Calculated properties

Task: estimate the HSE06 result for H_i near the interface of nitrided SiO<sub>2</sub> with polar-face 4H-SiC (in amorphous SiO<sub>2</sub>, 1.1 Å from interface 1 (nitrided SiO<sub>2</sub> on Si-face 4H-SiC(0001)), bonded to 1 C for q = +2 and 1 Si for q = -1) (remark: one site in one model; this method missed its lab check).
Answer: thermodynamic charge-state transition energy (+1/0) measured from the valence band top of 4H-SiC 1.81 eV, E<sub>CBM</sub> − ε(+1/0) in 4H-SiC 1.32 eV, ε(+1/0) − E<sub>VBM</sub>, a-SiO<sub>2</sub> 4.36 eV, thermodynamic transition level (+1/0), energy below the conduction band minimum of amorphous SiO<sub>2</sub> 3.11 eV, thermodynamic charge-state transition energy (0/-1) measured from the valence band top of 4H-SiC 2.16 eV and E<sub>CBM</sub> − ε(0/-1) in 4H-SiC 0.98 eV